compound	space group	case	functional	remark	result
the gas-phase protolysis RhCl(PF3)2 + (CH3)2NNH2 → Rh(CH3N(CH3)NH)(PF3)2 + HCl	-	-	ωB97X-D3(BJ)	-	reaction entropy at 298 K and 1 bar -39.9 J/(mol K); zero-point contribution to the reaction enthalpy -11.4 kJ/mol
hafnon (hafnium silicate)	-	defect pair of an aluminum dopant on a silicon site and a titanium dopant on a hafnium site, charge +1, spin 1, about C1 symmetry, nucleus: Hf with 8 O at 2.05 to 2.29 Å, 2.2 Å from the atom with the most spin	DD-PBE0 on HSE06 geometries	hardly checked against measurements for such a metal; the isotropic part lacks core polarization	isotropic ¹⁷⁷Hf hyperfine coupling a -7.11 MHz; axial ¹⁷⁷Hf hyperfine coupling b (A∥ = a + 2b) -0.41 MHz
In-Zn-O in the amorphous phase (In:Zn at. ratio 1:2)	-	In atom (bonded to 6 O; to 5 O without the defect; 2.68 Å from the defect) at interstitial H (charge -1; as a hydroxyl; nearest metals Zn at 2.4 Å, In at 2.5 Å, Zn at 2.6 Å, In at 2.7 Å and Zn at 2.7 Å)	r2SCAN	such values missed their lab check, which had only other elements; a learned potential made the glass; it may ionize in a larger cell; metals trap two of the electrons, and in HSE06 such forms are almost never as stable as charge +1	quadrupole coupling C_Q of ¹¹⁵In 208 MHz; field-gradient asymmetry η 0.52
ZnInGaO4 (indium gallium zinc oxide)	R3m	iridium dopant on a zinc site, ordered model, charge +3	r2SCAN	-	distance from Ir to O (the 3 nearest O) 1.87 Å; stretching force constant between Ir and O (the 3 nearest O) 23.2 eV/Å²; distance from Ir to O (the 4th nearest O) 2.00 Å; stretching force constant between Ir and O (the 4th nearest O) 10.8 eV/Å²; distance from Ir to O (the 5th nearest O) 2.09 Å; stretching force constant between Ir and O (the 5th nearest O) 7.2 eV/Å²
WOF4(g) + CH3C(O)OH(g) → WO(CH3C(O)O)F3(g) + HF(g)	-	-	ωB97X-D3(BJ)	-	W-F distance (reacting bond in the first reactant) 1.85 Å; W-F Mayer bond order (reacting bond in the first reactant) 1.02; Hirshfeld charge on the W in the first reactant 1.01 e; H-O distance (reacting bond in the second reactant) 0.97 Å; H-O Mayer bond order (reacting bond in the second reactant) 0.95
gas-phase dissociation TeMe(NEt2) → TeMe + NEt2	-	-	PBE0-D3(BJ)//ωB97X-D3(BJ)	not checked against measurements	bond dissociation energy at 0 K 1.59 eV
TaI5 on Si-terminated TaSi2(10-12) with 6.5 I atoms per nm² preadsorbed	-	1.53 nm² cell	optB88-vdW//rev-vdW-DF2	the same calculation in rev-vdW-DF2 missed its lab check on clean surfaces; the surface itself rearranges; an adsorbed state may be short-lived; it may split as it lands; the search may have missed a lower arrangement of the layer	adsorption energy (negative if bound) -0.94 eV
pristine (111) facet of Ir	-	ordered monolayer of the amine C10H6F17N (R-NH2 → RNH2*, R = 1H,1H,2H,2H-perfluorodecyl)	BEEF-vdW on rev-vdW-DF2 geometries	this kind of calculation missed its lab check	packing density with the lowest energy per molecule (out of 2.24, 2.62 and 3.14) 2.24 molecules/nm²
θ-aluminum oxide	-	defect pair of a nitrogen dopant on an oxygen site and hydrogen in an interstitial position, charge +1, spin 1/2, on the O site with 3 Al at a mean 1.79 Å, about C1 symmetry, nucleus: N with 3 Al at 1.82 to 1.91 Å, part of the defect and with the most spin	r2SCAN on HSE06 geometries	this charge is never the stable one; in a test radical the isotropic part was over 25% off the all-electron value	isotropic ¹⁴N hyperfine coupling a 48.8 MHz; axial ¹⁴N hyperfine coupling b (A∥ = a + 2b) 39.8 MHz
bare β-Si3N4(0001)	-	C atom (bonded to 2 F and C) of intact adsorbed hexafluorobutadiene, coverage 0.67 per nm²	PBEsol ΔSCF on r2SCAN+rVV10 geometries	its lab check passed, but had no case like this; the surface is metastable, as it has a lower form; at best metastable, as a reacted form is lower; less sure, as electrons probably drifted into a level that the hole pulls down	core-level C 1s binding energy (from the vacuum level of the adsorbate-free surface, calibrated to one measured line) 296.24 eV
complex of HfH4 with SiH3F formed when HfH3F and SiH4 exchange ligands in the gas phase	-	singlet	ωB97X-D3(BJ)	-	entropy at 298 K and 1 bar relative to the separated reactants -138.7 J/(mol K); Hf-Si distance (additional bond between the two reactants) 2.64 Å; Hf-Si Mayer bond order (additional bond between the two reactants) 0.58; Hf-H distance (additional bond between the two reactants) 2.13 Å; Hf-H Mayer bond order (additional bond between the two reactants) 0.26; H-Si distance (additional bond between the two reactants) 1.72 Å
CH3N(CH3)CH2CHCH2–NiSi(010) adsorption system (nickel/silicon surface termination, Miller indices in the b < a < c setting)	-	-	r2SCAN+rVV10//rev-vdW-DF2	the same calculation in rev-vdW-DF2 missed its lab check on binding energies	harmonic free energy of adsorption at 10 Pa (200 °C) -1.80 eV; harmonic free energy of adsorption at 10 Pa (300 °C) -1.47 eV; harmonic free energy of adsorption at 10 Pa (400 °C) -1.15 eV
Ni(111) with a terrace Cl coverage of 1.2 nm⁻²	-	etch step *NiCl + *Cl → NiCl2(g) (the Ni is an adatom, and takes Cl from the terrace), 0.83 nm² cell	RPBE//r2SCAN+rVV10	not checked against measurements; a higher saddle may lie on the way; the open-shell product is less sure	overall barrier (largest rise from any state to a later one, desorption included) 1.85 eV
Al(100) slab, initially bare, with Br surface coverage of 9.4 atoms per square nanometre	-	removal of one surface atom as AlBr2(g), 1.27 nm² cell	RPBE//r2SCAN+rVV10	not checked against measurements; a rebuilt layer, which a real surface needn't reach; an upper bound	removal energy (at the easiest site found, with any ligands taken from the surface) 1.17 eV
heavily iodine-doped ZnTe (F-43m, 1.1×10²¹ dopant atoms/cm³ on 6.25% of the tellurium sites)	-	periodic array of neutral dopants, at the undoped r2SCAN+rVV10 lattice, no spin-orbit coupling	r2SCAN	not checked against measurements	number of free electrons per dopant 1
a shorted capacitor of polar (Pca21) ZrO2 (111) between Cr(111) electrodes	-	6 cation planes thick, bcc Cr strained to fit the film, abrupt single-domain model, polarization counted from cubic fluorite	PBEsol on r2SCAN+rVV10 geometries	the same calculation in HSE06 missed its lab check; the electrode is strained by up to 6.5%; an electrode reconstructed; sensitive to spin	electron barrier (interface that the polarization points away from) 0.78 eV; electron barrier (interface that the polarization points toward) 1.11 eV; hole barrier (interface that the polarization points away from) 3.05 eV; hole barrier (interface that the polarization points toward) 2.72 eV
MoP(PF3)* → Mo(PF3)* + P* on the Mo/N-terminated β-Mo2N(001) surface	-	-	RPBE//rev-vdW-DF2	this method puts whole depositions too far uphill	reaction energy (each species adsorbed separately) 0.07 eV
Si2Cl6* → SiCl2SiCl3* + Cl* on Si-terminated CoSi2(111) with 8.1 Cl nm⁻² preadsorbed	-	1.12 nm² cell	r2SCAN+rVV10//rev-vdW-DF2	the same calculation in rev-vdW-DF2 missed its lab check on clean surfaces' barriers; the surface itself rearranges; the saddle has no imaginary mode on a rigid slab; the layer rearranges into a higher form than its reference, and a lower one may exist; the saddle is mainly another motion than the bond's breaking	activation barrier from the adsorbed reactant 4.22 eV
m-zirconium dioxide	-	selenium dopant on an oxygen site, on the O site with 3 Zr neighbours at a mean 2.09 Å, net spin 1 μB at charge +1 and 0 μB at charge 0	DD-r2SCAN	it has rearranged away from the named sites; one charge is never the lowest (negative U); such values missed their lab check	vertical emission energy if radiative (electron capture at charge +1) 2.41 eV; vertical photoionization energy (electron release from charge 0) 4.68 eV
Si(100)-(2×1), with one Cl on each dimer atom	-	etch step (*Si)2(*SiCl)CCl → the surface without it + CCl2(g) (CCl2 leaving, with its neighbour's Cl; C in place of the reacting Si atom), 1.18 nm² cell	RPBE//r2SCAN+rVV10	r2SCAN+rVV10 missed its lab check on barriers; a spin crossing wasn't calculated; for the first to leave a perfect terrace; the products lie above the transition state; the saddle covers only part of the step	activation barrier 4.59 eV
H-covered Si0.25Ge0.75(001)-2×1, strained to the lattice of Si (−3.0%)	-	reaction H* + H* → H2(g) (recombinative desorption) at neighbouring atoms of two dimers in one row (Si-H and Si-H), 2.36 nm² cell	transition-state theory on HSE06-D3(BJ)//r2SCAN+rVV10	r2SCAN+rVV10 missed its lab check on barriers; one random arrangement of the alloy	log10 of the rate constant of crossing the barrier in s⁻¹ (300 °C) -6.0; log10 of the rate constant of crossing the barrier in s⁻¹ (400 °C) -2.9; log10 of the rate constant of crossing the barrier in s⁻¹ (500 °C) -0.6
monoclinic hafnia	P2_1/c	defect pair of a magnesium dopant on a hafnium site and a titanium dopant on a hafnium site, in its lowest form at each charge	r2SCAN	not checked against measurements	lowest principal value of the elastic dipole (positive if it expands the crystal) (charge -2, Fermi level at the valence band top) -10.8 eV; middle principal value of the elastic dipole (positive if it expands the crystal) (charge -2, Fermi level at the valence band top) -4.0 eV; highest principal value of the elastic dipole (positive if it expands the crystal) (charge -2, Fermi level at the valence band top) 1.5 eV
short-circuited TiN(111)/Al0.67Sc0.33N(0001)/TiN(111) capacitor with a wurtzite film and Ti-terminated electrodes	-	8 cation planes thick, ordered alloy with zigzag chains of the rarer cation, rock-salt TiN strained to fit the film, single domain, with In in place of all the outermost cations at its top interface, polarized away from the top interface	RPBE on r2SCAN+rVV10 geometries	not checked against measurements; the electrode is strained by up to 5.6%; an interface reacted	shift of the top interface's electron barrier from the stoichiometric interface's 1.05 eV
Zr(NEtMe)4 adsorbed on GaN(0001), with NH2 on three in four of the top Ga atoms and NH3 on the rest	-	coverage 0.95 per nm², intact	r2SCAN+rVV10	the slab has an unscreened polarization field	net Bader charge on the adsorbate -0.01 e; vacuum level shift on adsorption -0.13 eV
SiHCl3* → SiCl3* + H* on Co/Si-terminated CoSi(100) with 0.6 iPr-dad per nm²	-	1.56 nm² cell, iPr-dad: 1,4-diisopropyl-1,4-diazabutadiene	RPBE//rev-vdW-DF2	the clean surface's value is doubtful; the clean surface's cell may differ in width	energy of the transition state less that on the clean surface, both relative to the gas -0.36 eV
gaseous Cr(C2HF2N)(CO)5 (C2HF2N has SMILES [C-]#[N+]C(F)F)	-	from the crystal with space group P-1, 2 formula units per primitive cell	rev-vdW-DF2	-	dipole moment 2.01 D; mean Cr-C bond length 1.897 Å
amorphous indium gallium zinc oxide with an atomic ratio of In:Ga:Zn = 1:4:1	-	O atom (bonded to 3 Ga and 1 Zn; 2.77 Å from the defect) at an O vacancy with one H 2.0 Å away (charge -1; as H on metal; the missing O was bonded to 1 In and 2 Ga; the metals nearest to the vacant site are Ga at 1.5 Å, In at 1.6 Å, Ga at 2.3 Å, Ga at 3.3 Å and Zn at 3.6 Å)	r2SCAN	such values missed their lab check; a learned potential made the glass; metals trap two of the electrons, and in HSE06 such forms are almost never as stable as charge +1	quadrupole coupling C_Q of ¹⁷O -3.35 MHz; field-gradient asymmetry η 0.79
alpha-quartz GeO2	P3121	N on O's site next to N on O's site, charge +1, spin 1/2, about C1 symmetry, nucleus: O with 2 Ge at 1.72 to 1.75 Å, 3.66 Å from the atom with the most spin	r2SCAN on HSE06 geometries	in a test radical the isotropic part was over 25% off the all-electron value	isotropic ¹⁷O hyperfine coupling a -5.05 MHz; axial ¹⁷O hyperfine coupling b (A∥ = a + 2b) -1.99 MHz
H-covered InP(001)-2×2	-	reaction In(CH3)3(g) + H* → In(CH3)2* + CH4(g) (exchange with a surface group; the molecule's C atom bonds to the surface group's H atom, and the rest of the molecule stays on the surface) at a surface P atom, one H on each dimer, 1.39 nm² cell	HSE06-D3(BJ)//r2SCAN+rVV10	not checked against measurements	reaction energy (from the separated reactants to the separated products, at the best site found) -1.84 eV; reaction energy (from the separated reactants to the adsorbed products, before desorption) -2.07 eV; desorption energy of the gaseous product 0.27 eV
gas-phase conversion of Ta(CH3O)3(OH)2 to Ta(CH3O)2(OH)3 via protonolysis by H2O with release of CH3OH	-	-	transition-state theory with Eckart tunneling on PW6B95-D3(BJ)//ωB97X-D3(BJ)	the same calculation in ωB97M-V missed its lab check on rates; overstated, as the saddle lies below the reactants	log10 of the rate constant in cm³ molecule⁻¹ s⁻¹ (100 °C, high-pressure limit) -14.1; log10 of the rate constant in cm³ molecule⁻¹ s⁻¹ (200 °C, high-pressure limit) -14.1; log10 of the rate constant in cm³ molecule⁻¹ s⁻¹ (300 °C, high-pressure limit) -14.1; log10 of the rate constant in cm³ molecule⁻¹ s⁻¹ (400 °C, high-pressure limit) -14.0
α-cristobalite SiO2(101) surface with 4.9 single silanol groups per nm²	-	band of the Si-O stretch of OH bonded to Si (one mode per cell) at the reacting site after the step O-SiMe3* + GaMe3 → O-GaMe2* + SiMe4 (earlier: SiMe3(NMe2) binds at O-H and loses NMe2 as HNMe2), 1.6 nm² cell	rev-vdW-DF2	such values missed their lab check in r2SCAN+rVV10; the product may have lower forms	harmonic wavenumber 890 cm-1
ferroelectric orthorhombic (Pca2_1) ZrO2 with 1.56% uncompensated oxygen vacancies (per O site)	-	(111) film at -2% biaxial strain, Zr32O63 cell, lowest unconstrained path found for polarization reversal in 32 formula units	HSE06 on r2SCAN+rVV10 geometries	-	calculated band gap (at the transition state) 2.5 eV